{"formula": "3C-germanium carbide", "xc": "LDA+SOC", "remark": "doubtful: it includes the strain energy of another functional's geometry", "ΔH_mix from the Fd3̄m end members Ge and C [meV atom⁻¹]": 418.0}